DFT results

Crystal & Symmetry & Case & Method & Remark & Result & measured \\
\hline
Sr2YScCu4Zn4 & C2/m & - & PBEsol & - & Debye temperature ΘD from the average sound velocity 219.7 K & - \\
Cs2RbNbOF5 & I4mm & +2% biaxial strain in the (100) plane, other dimensions held & r2SCAN & - & calculated bandgap energy 0.0 eV & - \\
ScVTa2O8 & P2 & - & mBEEF & doubtful: it includes the strain energy of another functional's geometry & E_form -3.2 eV/atom & - \\
Ni2RhAl4 & R-3m & at the lattice parameters of Ir2RhAl4 & HSE06 & - & density of electronic states g(E) within roughly 0.2 eV on either side of the Fermi level 0.194 states/eV per atom & - \\
Ba2La2O5 & P2_1/c & +1.5% equibiaxial strain in (001) & r2SCAN & doubtful & me* 1.97 m_e & - \\
YAgCd & C2/m & - & PBEsol & - & mass density 7.822 g/cc; avg. NN distance rNN 2.916 Å; lattice parameter a 10.60 Å; length of lattice vector b 4.801 Å; cell parameter along the c axis 6.551 Å; conventional unit-cell parameter β 128.0 degrees & - \\
Co2ZnSn4 & R-3m & - & PBEsol & - & mean atomic volume 19 Å³/atom & - \\
Cd2NF & Fd-3m & at the lattice parameters of Ca2NF & r2SCAN & - & density of electronic states g(E) within roughly 0.4 eV on either side of the Fermi level 0.260 states/eV per atom & - \\
W4CuAgGa2 & Pm & +3% biaxial strain in the (001) plane & HSE06 & - & calculated bandgap energy 0.0 eV & - \\
SrMnPb & P4/nmm & - & SevenNet-0 (machine-learned potential) & not the ground state & E_form -0.1 eV/atom & - \\
Gd2B3C2 & Cmmm & [001] axis strained by +1.5%, remaining dimensions unchanged & HSE06 & - & density of electronic states g(E) within roughly 0.2 eV on either side of the Fermi level 0.216 states/eV per atom; spin polarization ratio near the Fermi energy 13.59 %; largest local magnetic moment (spin contribution) 7.068 Bohr magnetons & - \\
FeRh2Ge & I4/mmm & parallel spin alignment & PBEsol+SOC & - & magnetization M 0.9 μ_B/atom & FeRh2Ge (L21 type, tetragonally distorted, I4/mmm): saturation moment per atom 0.547 μB (77 K, in 3 kOe field, may be unsaturated) \\
MnRh5Au2 & I4/mmm & - & PBEsol & not the ground state & bulk modulus 233 GPa & - \\
MoB4 & Immm & - & N12 & - & mean atomic volume 8 Å³/atom & - \\
Fe6InSb & P4/mmm & - & PBEsol+SOC & - & magnetization M 1.8 μ_B/atom & - \\
TiCo4Ni & F-43m & - & MACE-MPA-0 (machine-learned potential) & - & bulk modulus 209 GPa & - \\